DFT results

- a free-standing (101) film of 5 cation layers cut from tetragonal (P42/nmc) ZrO2, indexed on a 3.6 × 3.6 × 5.2 Å cell, with 4 × (O added as a peroxide) on each face per 45 Å² cell: one-shot HSE06 on r2SCAN+rVV10 orbitals and geometries (remark: this method missed its lab check; the k-mesh can miss a band edge) ionisation energy (from the bulk band edge, face with the higher vacuum level) 8.75 eV, ionisation energy (from the bulk band edge, face with the lower vacuum level) 8.60 eV